Computed values

trigonal Ga4P3As (P3m1), biaxial ε∥ = +1%, (11-20) plane | r²SCAN | strain normal to the (11-20) plane -0.486 %
trigonal Nb2Ta2CN (P3m1), biaxial ε∥ = -2%, (11-20) plane | r²SCAN | strain normal to the (11-20) plane 1.470 %
rhombohedral TlAgSe2 (R-3m), biaxial ε∥ = +1.2%, (11-20) plane | GGA-PBEsol | strain normal to the (11-20) plane -1.268 %
ZnGa4P4S (R3m), +0.5% biaxial strain in the (11-20) plane | r²SCAN | strain normal to the (11-20) plane -0.263 %
hexagonal PtZr6Sb2 (P-62m), biaxial ε∥ = +3.6%, (11-20) plane | r²SCAN | strain normal to the (11-20) plane -2.935 %
hexagonal diamond Si (P63/mmc), +2% biaxial strain in the (11-20) plane | HSE | strain normal to the (11-20) plane -0.831 %
trigonal HgZnTe2 (P3m1), biaxial ε∥ = -1.5%, (11-20) plane | r²SCAN | strain normal to the (11-20) plane 1.482 %
rhombohedral indium gallium zinc oxide (R3m), biaxial ε∥ = -2%, (11-20) plane | r²SCAN | strain normal to the (11-20) plane 2.240 %